{"compound": "AgPd9Cr2", "space_group": "P4/mmm, no. 123", "method": "DFT-r2SCAN", "average Bader charge of Cr [e]": 1.04, "average Bader charge of Pd [e]": -0.25, "average Bader charge of Ag [e]": 0.15}
{"compound": "SnIrRuZr", "space_group": "I-4m2, no. 119", "method": "DFT-r2SCAN", "N(E_F) with SOC [per eV per atom]": 0.26}
{"compound": "Ce2W2N5H", "space_group": "Amm2", "method": "DFT-HSE06", "theoretical E_gap [eV]": 0.0}
{"compound": "CuNiTa", "space_group": "P-6m2, no. 187", "method": "DFT-r2SCAN", "real dielectric function ε_1(633 nm)": 7.6, "imaginary relative permittivity (2nk) at 633 nm": 30}